First-principles data

formula; system; functional; remark; Ga 1s binding energy shift in the initial-state approximation, relative to the Ga mean in the pristine film [eV]; initial-state Ga 1s core-level binding energy shift relative to the same atom in the defect-free structure [eV]
In-Ga-O in the amorphous phase (In:Ga at. ratio 1:5); "Ga atom (bonded to 5 O; 2.48 Å from the defect) at an O vacancy holding one H (charge -1; as H on metal; the missing O was bonded to 4 Ga; nearest metals Ga at 1.4 Å, Ga at 1.8 Å, Ga at 2.3 Å, Ga at 2.5 Å and Ga at 3.3 Å)"; r2SCAN meta-GGA; "not checked against measurements; a learned potential made the glass; it may ionize in a larger cell; metals trap two of the electrons, and in HSE06 such forms are almost never as stable as charge +1; without the cell's charged background, about 0.2 eV higher per unit of positive charge; with the core hole its sign may differ"; -0.17; -0.22
amorphous In-Ga-Zn oxide (In:Ga:Zn = 1:4:1); "Ga atom (bonded to 4 O; 2.67 Å from the defect) at interstitial H (charge -1; as a hydroxyl; nearest metals Ga at 2.5 Å, Zn at 2.5 Å, Ga at 2.5 Å, Ga at 2.5 Å and Ga at 2.7 Å)"; r2SCAN meta-GGA; "not checked against measurements; a learned potential made the glass; metals trap two of the electrons, and in HSE06 such forms are almost never as stable as charge +1; includes a lasting rearrangement of the glass; without the cell's charged background, about 0.2 eV higher per unit of positive charge; with the core hole its sign may differ"; -0.35; 0.23